crystal, system, functional, remark, result
interstitial O in amorphous In-Ga-Zn-O with an In:Ga:Zn atomic ratio of 5:1:6, "at a site where it rests at charge 0 as a peroxide ion, with O bonded to In at 2.20 Å, In at 2.28 Å, In at 2.55 Å, and O bonded to In at 2.23 Å, In at 2.28 Å, Zn at 2.40 Å", r2SCAN, "a learned potential made the glass; not checked against measurements, and a related check on crystals missed; a single hole may be bound too weakly; one site in one model; includes a lasting rearrangement of the glass", effective correlation energy U -0.94 eV
nitrogen-on-oxygen substitutional defect in amorphous indium-gallium-zinc oxide (In:Ga:Zn molar ratio of 1:1:2), "on a threefold-coordinated O site with Zn (1.92, 1.95 Å) and In (2.11 Å) neighbors in the pristine host", HSE06 (relaxed in HSE06), "a learned potential made the glass; not checked against measurements, and a related check on crystals missed; one site in one model; includes a lasting rearrangement of the glass", effective correlation energy U -0.59 eV
"O-O dimer formed by self-trapped holes (peroxide, defect charge +2) in an amorphous oxide with cation ratio In:Ga:Zn = 3:2:1", on atoms up to a few Å from a valence-band-edge O atom initially bound to Zn at 1.89 and 1.95 Å and to In at 2.00 Å, HSE06 (relaxed in HSE06), "a learned potential made the glass; not checked against measurements, and a related check on crystals missed; one site in one model; a lower form of another sort isn't counted", effective correlation energy U -0.90 eV
interstitial O in amorphous In-Ga-Zn-O with an In:Ga:Zn atomic ratio of 1:2:1, "peroxo site, q = 0 geometry: d(O–Ga) = 1.87 Å, d(O–Zn) = 2.22 Å, d(O′–Zn) = 1.96 Å, d(O′–In) = 2.15 Å", HISS, "a learned potential made the glass; not checked against measurements, and a related check on crystals missed; a single hole may be bound too weakly; one site in one model", effective correlation energy U -1.76 eV
"interstitial C near the interface of SiO₂ with the polar 4H-SiC faces, (0001) and (000-1)", "3.3 Å into the amorphous SiO2 from interface 1, the Si face, (0001), of 4H-SiC against SiO2, bonded to 1 O + 1 Si at charge +2, bonded to 1 O + 2 Si at charge -2", TASK, one site in one model; includes a wider rearrangement of the stack; the same calculation in HSE06 missed its lab check, effective correlation energy U (charge +1) 0.69 eV; effective correlation energy U (charge 0) 1.99 eV; effective correlation energy U (charge -1) 1.45 eV
O vacancy near the interface of monoclinic HfO₂(001) on amorphous SiO₂, "d = 4.6 Å from interface 2 into a-SiO₂, local coordination 2 × Si", HSE06, one site in one model; not converged with the cell's size; this method missed its lab check, effective correlation energy U (charge +1) -1.08 eV
O_i in amorphous InGaZnO₄ generated with a cooling rate of 3 K/ps, "at a site where it rests at charge 0 as a peroxide ion, with O bonded to Zn at 2.08 Å, Ga at 2.20 Å, Zn at 2.21 Å, and O bonded to Ga at 1.93 Å, In at 2.20 Å", HISS, "a learned potential made the glass; not checked against measurements, and a related check on crystals missed; a single hole may be bound too weakly; one site in one model", effective correlation energy U 0.05 eV
"O-O dimer formed by self-trapped holes (peroxide, defect charge +2) in an amorphous oxide with cation ratio In:Ga:Zn = 1:1:4", "on atoms within a few Å of an O site at the VBM, initial O–Zn bond lengths 1.93, 1.98, 2.00 and 2.04 Å", DD-PBE0, "a learned potential made the glass; not checked against measurements, and a related check on crystals missed; a single hole may be bound too weakly; one site in one model; a lower form of another sort isn't counted", effective correlation energy U -0.81 eV
interstitial hydrogen close to the interface between pseudomorphic Al₀.₅Ga₀.₅N and GaN(0001), "2.4 Å into the Al0.5Ga0.5N from interface 1, the Ga face, (0001), of GaN against Al0.5Ga0.5N, bonded to 1 N at charge +1, bonded to 2 Al + 1 Ga at charge -1", HSE06, one site in one model; its depth differs with its charge; this method missed its lab check, effective correlation energy U (charge 0) -1.75 eV
interstitial O in amorphous In-Ga-Zn-O with an In:Ga:Zn atomic ratio of 1:3:2, "site hosting a peroxo group at net defect charge 0, with Ga–O (1.87 Å) and Zn–O (2.07 Å) bonds to one atom and two In–O bonds (2.19, 2.25 Å) to the other", HSE06 (relaxed in HSE06), "a learned potential made the glass; not checked against measurements, and a related check on crystals missed; one site in one model", effective correlation energy U -0.95 eV
an interstitial O2 molecule in amorphous In2O3, "at a site beside a void where it rests at charge 0 as a triplet O2 molecule, with O bonded to no metal, and O bonded to no metal", HSE06 (relaxed in HSE06), "a learned potential made the glass; not checked against measurements, and a related check on crystals missed; one site in one model; includes a lasting rearrangement of the glass", effective correlation energy U -0.50 eV
nitrogen incorporated in place of oxygen in an amorphous Ga-Zn-O network (Ga-to-Zn ratio of 1 to 5), "O site with Ga–O = 1.80 Å and Zn–O = 1.89, 1.98 Å before defect formation", HISS, "a learned potential made the glass; not checked against measurements, and a related check on crystals missed; a single hole may be bound too weakly; one site in one model", effective correlation energy U 1.75 eV
"O_i defect in amorphous In-Zn oxide, cation ratio In:Zn = 1:3", "at a site where it rests at charge 0 as a peroxide ion, with O bonded to Zn at 1.94 Å, Zn at 2.09 Å, In at 2.42 Å, and O bonded to Zn at 2.01 Å, In at 2.16 Å, Zn at 2.50 Å", HSE06 (relaxed in HSE06), "a learned potential made the glass; not checked against measurements, and a related check on crystals missed; one site in one model", effective correlation energy U -0.48 eV
"N vacancy near the interface, SiO₂ on Si₃N₄", "d = 2.4 Å from interface 2 into a-Si₃N₄, local coordination 3 × Si", r2SCAN, one site in one model; the same calculation in HSE06 missed its lab check, effective correlation energy U (charge 0) 0.50 eV
"O_i defect in amorphous In-Ga oxide, cation ratio In:Ga = 1:2", "at a site where it relaxes in charge state 0 to a peroxide ion, with O–Ga bonds of 1.88 and 2.12 Å on one O and 2.00 and 2.01 Å on the other", HSE06 (relaxed in HSE06), "a learned potential made the glass; not checked against measurements, and a related check on crystals missed; one site in one model; includes a lasting rearrangement of the glass", effective correlation energy U -0.03 eV
an O vacancy near the interface of monoclinic ZrO2(001) on amorphous SiO2, "1.5 Å into the monoclinic ZrO2 from interface 1, at a site bonded to 3 Zr", TASK, one site in one model; includes a wider rearrangement of the stack; the same calculation in HSE06 missed its lab check, effective correlation energy U (charge +1) 0.97 eV